Calculated properties

- MgCuS2 (space group P3m1, trigonal), (11-20) surface, 3.8 Å thick: r²SCAN specific surface energy 0.4 J m-2
- Cd3Zn2Se2Te3 (space group R3m, rhombohedral), (11-20) surface, 4.4 Å thick: PBEsol ionization potential (IP) 5.5 eV
- Li2Ba2SbBi (space group P-6m2, hexagonal), (11-20) surface, 9.8 Å thick: PBEsol electron affinity χ 2.5 eV
- WMoS4 (space group Cm, monoclinic), two-dimensional structure, 1 layer thick: LDA cleaving energy 0.3 J m-2
- GaAl4N2P3 (space group I-4m2, tetragonal), (100) surface, 5.4 Å thick: HSE06 electron affinity χ 4.6 eV
- CuBiSF2 (space group Cmcm): OFR2 theoretical direct band gap 2.120 eV
- Au2InSn2Sb (space group R3m, rhombohedral), neutral Sb-site vacancy (VSb), 24-atom supercell: HSE03 density of states within about 0.4 eV of the Fermi energy 0.368 states/eV per atom
- Ca2RuZn6 (space group P-3m1, trigonal), (0001) surface, 11.6 Å thick: r2SCAN+SOC E_vac − E_F 3.8 eV
- Ti2VO5 (space group C2/c, monoclinic): PBEsol (remark: doubtful: it relaxed to a cell whose proportions differ from the given one's by over 8%) maximum local spin moment 1.600 μ_B
- BaSrPBr (space group R3m, rhombohedral), (11-20) surface, 9.0 Å thick: PET-OMat-S+D3(BJ) (machine-learned potential) specific surface energy 0.7 J m-2
- AuIn3 (space group Pmmn, orthorhombic), (001) surface, 18.1 Å thick: r²SCAN (remark: doubtful) density of states within about 0.2 eV of the Fermi energy 0.358 states/eV per atom
- MnNi6Zn (space group P-6m2, hexagonal), neutral Zn on the Ni site (ZnNi) (site 1 of 2), 24-atom supercell: PBEsol density of states within about 0.4 eV of the Fermi energy 1.086 states/eV per atom, near-E_F spin polarization -7.29 %, net spin magnetic moment per cell 15.22 μ_B, maximum local spin moment 2.998 μ_B